Computed values

crystal, symmetry, theory, remark, ΔH_mix relative to In3GaAl2As6 (Cm) and In3GaAl2P6 (Cm) [meV per atom]
Al2 As2 Ga1 In3 P4, Cm, DFT-LDA, doubtful: it includes the strain energy of another functional's geometry, 0.263